First-principles data

| Formula | Space group | System | Theory | Remark | Result | experiment |
|---|---|---|---|---|---|---|
| WHfSTe3 | P3m1, No. 156 | - | LDA | doubtful: it includes the strain energy of another functional's geometry | E_f -0.4 eV/atom | - |
| MgBrI | P3m1, No. 156 | under uniaxial strain of +0.8% in the [11-20] direction | LDA | - | computed smallest direct gap 3.031 eV | - |
| HoCr2Al10 | Cmcm, No. 63 | - | PBE | - | volume 16 A^3/atom | - |
| hexagonal cadmium selenide | - | +3% [0001] uniaxial strain, lateral dimensions fixed | HSE06@PBE | - | computed bandgap energy 1.3 eV | unstrained CdSe (P63mc): band gap 1.7 eV (300 K) |
| Zr2Ti2CoPt | C2/m, No. 12 | -2% isotropic strain within the (100) plane | PBEsol | - | maximum first-shell Co–neighbour separation r_max 2.584 Å; ε_zz (z normal to the (100) plane) 2.123 % | - |
| TaNb3P4 | Cc, No. 9 | Cc configuration, 38% heteroatomic pairs | r²SCAN | - | relative energy E_rel (reference: C2 ordering) 0.016 meV/atom | - |
| InAlO3 | R32 | +0.75% uniaxial strain along [1-100] | HSE06@PBE | - | computed smallest direct gap 4.459 eV | - |
| SrSnS3 | Amm2, No. 38 | P = 4.5 GPa | PBE | - | maximum first-shell Sn–neighbour separation r_max 2.599 Å; volume change -7.190 % | - |